Task: estimate the r²SCAN+rVV10 result for HfPu3Rb4Se8 (space group R-3m).
Answer: average Rb Bader charge 0.78 e, average Pu Bader charge 1.65 e, average Hf Bader charge 2.11 e and average Se Bader charge -1.27 e

Task: estimate the r2SCAN meta-GGA result for Al8Pt (space group I4/mmm).
Answer: average Pt Bader charge -3.50 e and average Al Bader charge 0.44 e

Q: What does r²SCAN+rVV10 give for CoTe2I (space group P-1)?
A: The average Co Bader charge is 0.17 e, the average Te Bader charge is 0.02 e and the average I Bader charge is -0.21 e.

Task: estimate the r²SCAN+rVV10 result for Bi2PdFr2 (space group Cmcm).
Answer: average Fr Bader charge 0.69 e, average Pd Bader charge -0.51 e and average Bi Bader charge -0.43 e

Q: What does r²SCAN+U give for OsCuSr2O6 (space group I4/m)?
A: The average Sr Bader charge is 1.64 e, the average Cu Bader charge is 1.25 e, the average Os Bader charge is 2.52 e and the average O Bader charge is -1.17 e.

Q: What does r²SCAN+rVV10 give for Tl2K2Se2S (space group C2/m)?
A: The average K Bader charge is 0.82 e, the average Tl Bader charge is 0.56 e, the average Se Bader charge is -0.92 e and the average S Bader charge is -0.92 e.

Q: What does r2SCAN meta-GGA give for YAg2Al (space group Fm-3m)?
A: The average Y Bader charge is 1.65 e, the average Ag Bader charge is -1.00 e and the average Al Bader charge is 0.35 e.

Task: estimate the r²SCAN+rVV10 result for ordered ZnIn0.5Ga0.5Cl3 (space group C2/c).
Answer: average Zn Bader charge 1.17 e, average In Bader charge 0.82 e, average Ga Bader charge 0.78 e and average Cl Bader charge -0.66 e

Task: estimate the r2SCAN meta-GGA result for GaNi15Co4 (space group P4/mmm).
Answer: average Co Bader charge 0.23 e, average Ni Bader charge -0.09 e and average Ga Bader charge 0.43 e

Task: estimate the r2SCAN meta-GGA result for sainfeldite (Ca5(HAsO4)2(AsO4)2·4H2O).
Answer: average Ca Bader charge 1.65 e, average H Bader charge 0.63 e, average As Bader charge 2.83 e and average O Bader charge -1.30 e

Q: What does r²SCAN+U give for CrPbF4 (space group I4/mcm)?
A: The average Pb Bader charge is 1.65 e, the average Cr Bader charge is 1.57 e and the average F Bader charge is -0.80 e.

Q: What does r2SCAN meta-GGA give for CsTmP4O12·6H2O (space group C2/c)?
A: The average Cs Bader charge is 0.91 e, the average Tm Bader charge is 2.37 e, the average H Bader charge is 0.64 e, the average P Bader charge is 3.87 e and the average O Bader charge is -1.47 e.

Q: What does r²SCAN+rVV10 give for ScLiCs2As2 (space group Ibam)?
A: The average Cs Bader charge is 0.68 e, the average Li Bader charge is 0.87 e, the average Sc Bader charge is 1.61 e and the average As Bader charge is -1.93 e.

Q: What does r²SCAN+rVV10 give for C24H18CuN2O8 (space group P-1)?
A: The average N Bader charge is -1.32 e, the average H Bader charge is 0.21 e, the average Cu Bader charge is 1.20 e, the average C Bader charge is 0.31 e and the average O Bader charge is -1.23 e.

Task: estimate the r2SCAN meta-GGA result for GaPt2Ca2 (space group Immm).
Answer: average Ca Bader charge 1.39 e, average Pt Bader charge -1.45 e and average Ga Bader charge 0.12 e

Q: What does r2SCAN meta-GGA give for ordered Mg0.75Cd0.25O (space group Cmmm)?
A: The average Mg Bader charge is 1.75 e, the average Cd Bader charge is 1.21 e and the average O Bader charge is -1.61 e.